DFT results

B3LYP-D4/C-PCM with 12 explicit outer waters gives the aqueous species ZrF6²⁻ (oct., spin mult. 1) a mean Zr–F bond distance of 2.034 angstrom, a H-bond count with outer waters (solute as donor) of 0.00 and a hydrogen-bond number N_HB (donor: outer waters, acceptor: solute) of 9.